an O vacancy with added H near the interface of amorphous SiO2 on amorphous InGaZnO4 (model 2), 0.5 Å into the amorphous SiO2 from interface 2
functional: HSE06
remark: one site in one model
total spin magnetisation in charge state +1: 0.00 μ_B
nearest-neighbor distance of the H atom, to Si, charge state +1: 1.477 angstrom
atomic charge of H in the intrinsic atomic orbital basis, charge state +1: -0.23 e